trigonal ordered Cd0.5Mg0.5O [No. 156], neutral missing Cd atom (v_{Cd}), 36-atom simulation cell | r2SCAN | calculated largest eigenvalue gap in the neighborhood of the Fermi level: 1.200 eV | calculated gap between the highest occupied and lowest unoccupied levels: 0.000 eV
rhombohedral LuAl3O6 [No. 146], neutral missing Al atom (v_{Al}) (site 2 of 3), 40-atom simulation cell | PBE0@PBE | calculated largest eigenvalue gap in the neighborhood of the Fermi level: 5.906 eV | calculated gap between the highest occupied and lowest unoccupied levels: 1.863 eV | total spin moment per cell: 3 Bohr magnetons | maximum spin magnetic moment on a single atom: 0.252 Bohr magnetons